Simulation summary

crystal & system & theory & remark & result \\
\hline
neodymium-doped TiO2 anatase with interstitial hydrogen (1 Nd in place of Ti and 1 H_int in 8 formula units) & lowest-energy configuration found, zero stress, space group P1 & GGA-PBEsol & not checked against measurements & lowest non-acoustic phonon frequency at the gamma point (25-atom cell, LO-TO splitting omitted) 59 cm-1; highest optical phonon frequency at q = 0 (25-atom cell, no non-analytical correction) 3296 cm-1 \\
anatase TiO2 with 1 La for Ti and 1 F for O in 16 formula units & lowest arrangement found, stress-free, space group Pm & GGA-PBEsol & not checked against measurements & lowest non-acoustic phonon frequency at the gamma point (48-atom cell, LO-TO splitting omitted) 53 cm-1; highest optical phonon frequency at q = 0 (48-atom cell, no non-analytical correction) 889 cm-1 \\
anatase TiO2 co-doped with 1 La on Ti and 1 F on O sites per 8 formula units & lowest-energy configuration found, zero stress, space group P1 & GGA-PBEsol & not checked against measurements; functionals give different space groups & lowest non-acoustic phonon frequency at the gamma point (24-atom cell, LO-TO splitting omitted) 49 cm-1; highest optical phonon frequency at q = 0 (24-atom cell, no non-analytical correction) 810 cm-1 \\
perovskite SrHfO3 with 2 La for Sr and 1 Sr vacancy in 8 formula units & lowest arrangement found, stress-free, space group Pm & GGA-PBEsol & not checked against measurements & lowest non-acoustic phonon frequency at the gamma point (39-atom cell, LO-TO splitting omitted) 64 cm-1; highest optical phonon frequency at q = 0 (39-atom cell, no non-analytical correction) 816 cm-1 \\
rutile TiO2 & (101)-oriented film under +1% biaxial strain, space group P1 & GGA-PBEsol & not checked against measurements; its symmetry isn't settled & lowest non-acoustic phonon frequency at the gamma point (24-atom cell, LO-TO splitting omitted) 9 cm-1; highest optical phonon frequency at q = 0 (24-atom cell, no non-analytical correction) 783 cm-1 \\
rutile TiO2 & (001) epilayer at 50% of the pseudomorphic strain on RhO2, SG P42/mnm & GGA-PBEsol & not checked against measurements & lowest non-acoustic phonon frequency at the gamma point (24-atom cell, LO-TO splitting omitted) 40 cm-1; highest optical phonon frequency at q = 0 (24-atom cell, no non-analytical correction) 819 cm-1 \\
perovskite phase of BaTiO3 & (001) film coherently strained to SrRuO3, space group P4mm & GGA-PBEsol & not checked against measurements & lowest non-acoustic phonon frequency at the gamma point (20-atom cell, LO-TO splitting omitted) 97 cm-1; highest optical phonon frequency at q = 0 (20-atom cell, no non-analytical correction) 787 cm-1 \\
Zr-substituted anatase TiO2 (1 Zr on Ti sites per 8 formula units) & P-42m film in (101) orientation, strained 0% along both in-plane directions & GGA-PBEsol & not checked against measurements & lowest non-acoustic phonon frequency at the gamma point (24-atom cell, LO-TO splitting omitted) 56 cm-1; highest optical phonon frequency at q = 0 (24-atom cell, no non-analytical correction) 830 cm-1 \\
rock-salt MgO supercell with 5 of its 16 Mg atoms replaced by Be & lowest-energy configuration found, zero stress, space group P1 & GGA-PBEsol & not checked against measurements; the rock-salt cell is probably only metastable & lowest non-acoustic phonon frequency at the gamma point (32-atom cell, LO-TO splitting omitted) 155 cm-1; highest optical phonon frequency at q = 0 (32-atom cell, no non-analytical correction) 979 cm-1 \\
perovskite phase of LaAlO3 & C2/c film in (110) orientation, strained 0% along both in-plane directions & GGA-PBEsol & not checked against measurements; its symmetry isn't settled & lowest non-acoustic phonon frequency at the gamma point (20-atom cell, LO-TO splitting omitted) 15 cm-1; highest optical phonon frequency at q = 0 (20-atom cell, no non-analytical correction) 755 cm-1 \\
perovskite CaTiO3 with 1 Ti for Ca and 1 Ca vacancy in 8 formula units & lowest arrangement found, stress-free, space group Pmm2 & GGA-PBEsol & not checked against measurements & lowest non-acoustic phonon frequency at the gamma point (39-atom cell, LO-TO splitting omitted) 35 cm-1; highest optical phonon frequency at q = 0 (39-atom cell, no non-analytical correction) 827 cm-1 \\
anatase cell of 8 TiO2 units in which boron replaces 2 of the titanium atoms and 1 oxygen atom is missing & lowest-energy configuration found, zero stress, space group P1 & GGA-PBEsol & not checked against measurements; the anatase cell is probably only metastable & lowest non-acoustic phonon frequency at the gamma point (23-atom cell, LO-TO splitting omitted) 73 cm-1; highest optical phonon frequency at q = 0 (23-atom cell, no non-analytical correction) 1406 cm-1 \\
rutile TiO2 supercell (8 formula units) with 1 Y substituting for Ti and 1 F for O & stress-free Cm structure, most stable atomic arrangement found & GGA-PBEsol & not checked against measurements & lowest non-acoustic phonon frequency at the gamma point (24-atom cell, LO-TO splitting omitted) 51 cm-1; highest optical phonon frequency at q = 0 (24-atom cell, no non-analytical correction) 807 cm-1 \\
aluminum- and antimony-doped TiO2 anatase (1 Al and 1 Sb in place of titanium in 16 formula units) & most stable arrangement identified, unstressed, Pmm2 (No. 25) & GGA-PBEsol & not checked against measurements & lowest non-acoustic phonon frequency at the gamma point (48-atom cell, LO-TO splitting omitted) 68 cm-1; highest optical phonon frequency at q = 0 (48-atom cell, no non-analytical correction) 813 cm-1 \\
perovskite phase of CaZrO3 & P21/m film in (001) orientation, strained +1% along both in-plane directions & GGA-PBEsol & not checked against measurements & lowest non-acoustic phonon frequency at the gamma point (20-atom cell, LO-TO splitting omitted) 75 cm-1; highest optical phonon frequency at q = 0 (20-atom cell, no non-analytical correction) 751 cm-1 \\
perovskite BaTiO3 & (001) film clamped to the lattice of SrVO3, space group P4mm & GGA-PBEsol & not checked against measurements & lowest non-acoustic phonon frequency at the gamma point (20-atom cell, LO-TO splitting omitted) 94 cm-1; highest optical phonon frequency at q = 0 (20-atom cell, no non-analytical correction) 822 cm-1 \\